{"compound": "Pd2LaMg2", "space_group": "I4/mmm", "method": "HSE03", "volume [Å³ per atom]": 21.7}
{"compound": "Heusler SnCo2Mn", "system": "+1.12% [110]/[001] shear strain", "method": "PET-OMat-S (machine-learned potential)", "remark": "without LO-TO splitting", "top optical phonon [cm⁻¹]": 246}
{"compound": "Cu3Hf", "space_group": "Pm-3m", "system": "cell parameters taken from VCu3", "method": "DFT (PBEsol)", "density of states within about 0.2 eV of the Fermi level [states/eV per atom]": 1.038, "mean Fermi velocity [10⁵ m/s]": 3.113}
{"compound": "Fe5Ge", "space_group": "Cmmm", "method": "DFT (PBEsol)", "remark": "doubtful: it relaxed to a cell whose proportions differ from the given one's by over 8%", "density of states within about 0.2 eV of the Fermi level [states/eV per atom]": 0.960, "spin polarisation near the Fermi level [%]": -2.20, "shear modulus (Hill average) [GPa]": 82.62, "Young's modulus (Hill average) [GPa]": 215.9, "largest spin moment on one atom [μB]": 2.296, "Poisson's ratio (Hill average)": 0.307}
{"compound": "NaLiHgSiSe4", "space_group": "I-4", "method": "r2SCAN+D3(BJ)-ATM", "volume [Å³ per atom]": 25.6}
{"compound": "LuYLi6As4", "space_group": "C2/m", "method": "HSE06 hybrid DFT", "energy of formation [eV per atom]": -1.13}
{"compound": "NiAuAg2", "space_group": "R3m", "method": "DFT (PBEsol)", "energy of formation [eV per atom]": 0.12}
{"compound": "Ni2PdGe4", "space_group": "R-3m", "method": "PET-OMat-S (machine-learned potential)", "volume [Å³ per atom]": 15.6}
{"compound": "AlCdPSe", "space_group": "R3m", "method": "r2SCAN meta-GGA", "mean electron mass [electron masses]": 0.15}
{"compound": "GaZn2Nb", "space_group": "P4/mmm", "system": "-1.5% uniaxial strain parallel to [100]", "method": "PET-OMat-S (machine-learned potential)", "volume [Å³ per atom]": 15.4}
{"compound": "vanadium pentasulfide", "space_group": "P21/m", "system": "under biaxial strain of -0.5% in the (001) plane", "method": "r2SCAN+D3(BJ)", "volume [Å³ per atom]": 20.0}
{"compound": "YLaSrF8", "space_group": "C2", "method": "SCAN", "remark": "doubtful: it includes the strain energy of another functional's geometry", "energy of formation [eV per atom]": -4.38}